Calculated properties

Task: estimate the DFT (r2SCAN) result for hexagonal Zr6CuBi2 (space group P-62m).
Answer: ratio of the two largest principal plasma energies (smaller/larger) 0.41, planar-surface α_s 48 %, visible light transmittance of a film 200 nm thick 0.00 %, −ε′/ε″ (555 nm) 0.00, reflectance (555 nm) 51 % and polarization contrast in reflectance at 555 nm 2 points

Q: What does DFT (r2SCAN) give for Heusler TmAg2In?
A: The ratio of the two largest principal plasma energies (smaller/larger) is 1, the planar-surface α_s is 42 %, the visible light transmittance of a film 10 nm thick is 23 %, the −ε′/ε″ (350 nm) is 0.00, the reflectance (350 nm) is 41 % and the polarization contrast in reflectance at 350 nm is 0 points.

Q: What does DFT (r2SCAN) give for Sr3Pd2P3 (space group Cmcm)?
A: The ratio of the two largest principal plasma energies (smaller/larger) is 0.52, the planar-surface α_s is 64 %, the visible light transmittance of a film 10 nm thick is 43 %, the −ε′/ε″ (633 nm) is 0.00, the reflectance (633 nm) is 34 % and the polarization contrast in reflectance at 633 nm is 4 points.

Q: What does DFT (r2SCAN) give for monoclinic W2As3 (space group C2/m)?
A: The ratio of the two largest principal plasma energies (smaller/larger) is 0.87, the planar-surface α_s is 52 %, the visible light transmittance of a film 200 nm thick is 0.00 %, the −ε′/ε″ (555 nm) is 0.00, the reflectance (555 nm) is 44 % and the polarization contrast in reflectance at 555 nm is 5 points.

Q: What does r²SCAN+rVV10 give for rhombohedral Hg5Te4Se (space group R3m) (remark: only rough, in a semimetal)?
A: The ratio of the two largest principal plasma energies (smaller/larger) is 1.

Q: What does DFT (r2SCAN) give for orthorhombic Hf3TaN2 (space group Cmcm)?
A: The ratio of the two largest principal plasma energies (smaller/larger) is 0.58, the planar-surface α_s is 48 %, the visible light transmittance of a film 10 nm thick is 33 %, the −ε′/ε″ (633 nm) is 0.00, the reflectance (633 nm) is 44 % and the polarization contrast in reflectance at 633 nm is 5 points.

Q: What does r²SCAN+rVV10 give for orthorhombic Sc4SbS2 (space group Cmcm)?
A: The ratio of the two largest principal plasma energies (smaller/larger) is 0.84, the planar-surface α_s is 49 %, the visible light transmittance of a film 200 nm thick is 0.00 %, the −ε′/ε″ (555 nm) is 0.11, the reflectance (555 nm) is 45 % and the polarization contrast in reflectance at 555 nm is 8 points.

Task: estimate the DFT (r2SCAN) result for NbIr2 (space group I41/amd).
Answer: ratio of the two largest principal plasma energies (smaller/larger) 1, planar-surface α_s 39 %, visible light transmittance of a film 10 nm thick 10 %, −ε′/ε″ (633 nm) 0.00, reflectance (633 nm) 62 % and polarization contrast in reflectance at 633 nm 4 points

Task: estimate the DFT (r2SCAN) result for cubic Pr3Pt3Sb4 (space group I-43d).
Answer: ratio of the two largest principal plasma energies (smaller/larger) 1, planar-surface α_s 55 %, visible light transmittance of a film 10 nm thick 30 %, −ε′/ε″ (633 nm) 0.00, reflectance (633 nm) 38 % and polarization contrast in reflectance at 633 nm 0 points

Task: estimate the DFT (r2SCAN) result for SrNi2Ge (space group P63/mmc).
Answer: ratio of the two largest principal plasma energies (smaller/larger) 1, planar-surface α_s 43 %, visible light transmittance of a film 200 nm thick 0.00 %, −ε′/ε″ (555 nm) 0.00, reflectance (555 nm) 42 % and polarization contrast in reflectance at 555 nm 1 points

Task: estimate the r²SCAN+rVV10 result for orthorhombic Hg5Pb (space group Pmmn).
Answer: ratio of the two largest principal plasma energies (smaller/larger) 0.95, planar-surface α_s 26 %, visible light transmittance of a film 10 nm thick 19 %, −ε′/ε″ (532 nm) 0.63, reflectance (532 nm) 67 % and polarization contrast in reflectance at 532 nm 2 points

Task: estimate the DFT (r2SCAN) result for rhombohedral Ti5Mo3 (space group R-3m).
Answer: ratio of the two largest principal plasma energies (smaller/larger) 0.65, planar-surface α_s 38 %, visible light transmittance of a film 200 nm thick 0.00 %, −ε′/ε″ (555 nm) 0.00, reflectance (555 nm) 54 % and polarization contrast in reflectance at 555 nm 2 points

Q: What does DFT (r2SCAN) give for orthorhombic Mn2Pd5Zn (space group Pbam)?
A: The ratio of the two largest principal plasma energies (smaller/larger) is 0.96, the planar-surface α_s is 40 %, the visible light transmittance of a film 200 nm thick is 0.00 %, the −ε′/ε″ (555 nm) is 0.10, the reflectance (555 nm) is 59 % and the polarization contrast in reflectance at 555 nm is 3 points.

Task: estimate the r²SCAN+rVV10 result for LaVGe3 (space group P63/mmc) (remark: only rough, in a semimetal).
Answer: ratio of the two largest principal plasma energies (smaller/larger) 1

Task: estimate the DFT (r2SCAN) result for Cu2MnAl-type Mn2CoAl.
Answer: ratio of the two largest principal plasma energies (smaller/larger) 1, planar-surface α_s 46 %, visible light transmittance of a film 200 nm thick 0.00 %, −ε′/ε″ (555 nm) 0.00, reflectance (555 nm) 47 % and polarization contrast in reflectance at 555 nm 0 points

Q: What does DFT (r2SCAN) give for HfTa4B6 (space group Cmmm)?
A: The ratio of the two largest principal plasma energies (smaller/larger) is 0.88, the planar-surface α_s is 43 %, the visible light transmittance of a film 10 nm thick is 25 %, the −ε′/ε″ (633 nm) is 0.00, the reflectance (633 nm) is 54 % and the polarization contrast in reflectance at 633 nm is 4 points.

Q: What does DFT (r2SCAN) give for Ti6SnSb (space group Pm-3)?
A: The ratio of the two largest principal plasma energies (smaller/larger) is 1, the planar-surface α_s is 44 %, the visible light transmittance of a film 10 nm thick is 25 %, the −ε′/ε″ (633 nm) is 0.06, the reflectance (633 nm) is 56 % and the polarization contrast in reflectance at 633 nm is 0 points.

Task: estimate the DFT (r2SCAN) result for Zr4Ga2S (space group C2/m).
Answer: ratio of the two largest principal plasma energies (smaller/larger) 0.98, planar-surface α_s 47 %, visible light transmittance of a film 10 nm thick 26 %, −ε′/ε″ (633 nm) 0.00, reflectance (633 nm) 51 % and polarization contrast in reflectance at 633 nm 5 points

Q: What does DFT (r2SCAN) give for tetragonal HfW7 (space group P4/mmm)?
A: The ratio of the two largest principal plasma energies (smaller/larger) is 0.99, the planar-surface α_s is 37 %, the visible light transmittance of a film 10 nm thick is 19 %, the −ε′/ε″ (633 nm) is 0.08, the reflectance (633 nm) is 59 % and the polarization contrast in reflectance at 633 nm is 1 points.

Task: estimate the DFT (r2SCAN) result for tetragonal Sc4GeS3 (space group I4/mmm).
Answer: ratio of the two largest principal plasma energies (smaller/larger) 1, planar-surface α_s 54 %, visible light transmittance of a film 10 nm thick 44 %, −ε′/ε″ (633 nm) 0.00, reflectance (633 nm) 32 % and polarization contrast in reflectance at 633 nm 0 points

Task: estimate the DFT (r2SCAN) result for rhombohedral ZrTaC2 (space group R-3m).
Answer: ratio of the two largest principal plasma energies (smaller/larger) 0.93, planar-surface α_s 45 %, visible light transmittance of a film 10 nm thick 57 %, −ε′/ε″ (633 nm) 0.00, reflectance (633 nm) 27 % and polarization contrast in reflectance at 633 nm 1 points

Q: What does DFT (r2SCAN) give for orthorhombic MoGe2 (remark: only rough, in a semimetal)?
A: The ratio of the two largest principal plasma energies (smaller/larger) is 0.99.

Task: estimate the DFT (r2SCAN) result for LaFeAl4 (space group Pmma).
Answer: ratio of the two largest principal plasma energies (smaller/larger) 0.79, planar-surface α_s 44 %, visible light transmittance of a film 200 nm thick 0.00 %, −ε′/ε″ (555 nm) 0.00, reflectance (555 nm) 53 % and polarization contrast in reflectance at 555 nm 5 points

Task: estimate the r²SCAN+rVV10 result for cubic Zr8C4N3 (space group P4_332).
Answer: ratio of the two largest principal plasma energies (smaller/larger) 1, planar-surface α_s 45 %, visible light transmittance of a film 10 nm thick 47 %, −ε′/ε″ (1064 nm) 0.39, reflectance (1064 nm) 68 % and polarization contrast in reflectance at 1064 nm 0 points